Simulation summary

According to PBEsol, the (111) surface of Mn [Pm-3n] (5.4 Å film) (remark: doubtful) has a work function of 3.8 eV. Measurements on Mn (I-43m) find a work function of 3.89 eV. According to optB88-vdW, a neutral vacant Si site (Va_Si) in hexagonal YAuSi (yttrium gold silicide) [#186] (24-atom cell, from the pure elements) (remark: doubtful: it includes the strain energy of another functional's geometry) has a formation energy of 1.7 eV. According to r2SCAN, the (001) surface of YPdGa [Pnma] (15.0 Å film) has a work function of 3.1 eV. At the r2SCAN level, substitutional Mn on the Cr site (Mn_Cr) in monoclinic Y2CrMoCSi2 [#8] (1 in 4) shows a lattice constant a of 10.87 Å, a lattice constant b of 3.798 Å, a lattice constant c of 7.069 Å, a mean distance from the doped site to its nearest neighbour of 1.903 Å and a change in volume per atom of 0.986 %. According to rVV10, a two-dimensional crystal of monoclinic CdSbI [#11] (1 layer) (remark: doubtful: the gap is so narrow that the bands may be inverted) has a mean electron effective mass of 0.15 m_e. According to HSEsol, NaLiInGaS4 [I-4] has a mean electron effective mass of 0.30 m_e. At the MACE-MPA-0 (machine-learned potential) level, rhombohedral Ba2NiCu intermetallic [#160] shows a shear modulus (Hill average) of 5.76 GPa, a Young's modulus (Hill average) of 14.76 GPa, an elastic constant C11 of 34.01 GPa, an elastic constant C12 of 13.54 GPa, an elastic constant C13 of 1.76 GPa and an elastic constant C33 of 13.75 GPa. According to HSE06, the (110) face of tetragonal Hf3RuZn2 intermetallic [#123] (6.9 Å film) has a calculated band gap of 0.0 eV. At the revM06 level, substitutional Sb on the Al site (Sb_Al) in chalcopyrite CuAlS2 (1 in 8) shows a calculated widest gap near the Fermi level of 3.255 eV and a calculated gap between filled and empty levels of 3.255 eV. In experiments on undoped CuAlS2 (chalcopyrite, I-42d), the band gap is 3.5 eV (direct). At the r²SCAN+rVV10 level, the (11-20) face of trigonal AgMnSe2 (silver manganese selenide) [#164] (5.6 Å film) shows a surface energy of 0.7 J/m2. According to r²SCAN+SOC, substitutional Zn on the Mg site (Zn_Mg) in tetragonal MgHf2Zr intermetallic [#99] (1 in 9) (remark: doubtful: it includes the strain energy of another functional's geometry) has a substitution energy of -0.3 eV. According to r²SCAN+SOC, Al substituting for Sn in Ti4CoSn [P4/mcc] (1 in 4) has a substitution energy of -0.5 eV.